Calculated properties

Cl_Co at the Σ3 (112)[1-10] STGB in fluorite-structured CoSi2, substituting on the most open Co site, one solute atom per 1.04 nm² by r²SCAN (remark: not checked against measurements) → segregation energy from a substitutional site in bulk CoSi2 (negative if bound) -0.22 eV